amorphous Ga-Zn oxide (Ga:Zn = 2:1), Zn atom (neighbours O at 1.92, 1.96, 2.05 and 2.08 Å; nearest metal Ga at 2.82 Å; 5.16 Å from the defect) at an O vacancy (charge +1; the missing O was bonded to 2 Ga and 1 Zn; nearest metals Ga at 1.9 Å, Zn at 2.2 Å, Ga at 2.7 Å, Ga at 3.1 Å and Ga at 3.3 Å) by HSE06 on r²SCAN geometries (remark: not checked against measurements; a learned potential made the glass; the isotropic part lacks core polarization; this form is never the stable one in HSE06) => ⁶⁷Zn Fermi contact coupling constant 14.9 MHz, ⁶⁷Zn hyperfine principal value (smallest in magnitude) 14.1 MHz, principal ⁶⁷Zn hyperfine coupling constant of intermediate magnitude 14.3 MHz, principal ⁶⁷Zn hyperfine coupling constant of largest magnitude 16.2 MHz
a-In–Ga–Zn–O with cation ratio In:Ga:Zn = 2:1:2, Zn atom (neighbours O at 1.90, 1.92 and 1.95 Å; nearest metal Ga at 2.88 Å; 1.6 Å from the defect) at an O vacancy with one H 3.8 Å away (charge 0; as H on metal; the missing O was bonded to 2 In and 1 Zn; the metals nearest to the vacant site are Zn at 1.6 Å, Ga at 1.8 Å, Zn at 2.2 Å, Zn at 3.1 Å and In at 3.1 Å) by HSE06 on r²SCAN geometries (remark: not checked against measurements; a learned potential made the glass; the isotropic part lacks core polarization; this form is never the stable one in HSE06) => ⁶⁷Zn Fermi contact coupling constant 102 MHz, ⁶⁷Zn hyperfine principal value (smallest in magnitude) 91.0 MHz, principal ⁶⁷Zn hyperfine coupling constant of intermediate magnitude 93.0 MHz, principal ⁶⁷Zn hyperfine coupling constant of largest magnitude 120 MHz